Simulation summary

ZnGa<sub>2</sub>Te<sub>4</sub> (space group Fmm2, No. 42) by DFT (PBE) → relative energy vs. I-4 ordering 7.381 meV per atom